Calculated properties

* low-cristobalite SiO2(101) carrying 4.9 single silanol (≡Si–OH) sites per nm², etch step (*O)HfF3 + H2O(g) → *OH + HfF3(OH)(g) (H2O breaking the last Hf-O back bond; once the site has reacted with 2 HF; Hf in place of the reacting Si atom; the site also has a dative bond to *OH), 1.63 nm² supercell: r²SCAN+rVV10 (remark: this method missed its lab check on barriers; a higher saddle may lie on the way; a lower path may exist; the products lie above the transition state; the reference surface relaxed to a lower form; the saddle covers only part of the step) activation barrier (from the adsorbed state) 1.14 eV, transition-state energy (relative to the separated reactants) 0.22 eV, overall barrier (largest rise from any state to a later one, desorption included) 2.40 eV